First-principles data

* AgFe(CO$_3$)$_2$ (No. 148): r2SCAN with spin–orbit coupling magnetocrystalline anisotropy constant 0.071 MJ/m³, magnetic anisotropy ΔE 0.048 meV per magnetic atom